First-principles data

1. MgO, V$_\text{Mg}$-F$_\text{O}$ associate, charge +1, spin 1, about Cs symmetry, nucleus: Mg with 6 O at 2.00 to 2.24 Å, 4.8 Å from the atom with the most spin: r²SCAN on HSE06 geometries (remark: HSE06, which gave the structure, may spread the hole too far) C$_{Q}$(²⁵Mg) 3.14 MHz, atomic spin population (Voronoi partitioning) 0.004 electrons
2. AlN, Mg$_\text{Al}$-Mg$_\text{Al}$ associate, charge 0, spin 1, about Cs symmetry, nucleus: Mg with 4 N at 1.97 to 2.29 Å, part of the defect, 2.02 Å from the atom with the most spin: PBEsol on HSE06 geometries C$_{Q}$(²⁵Mg) 17.0 MHz, atomic spin population (Voronoi partitioning) 0.029 electrons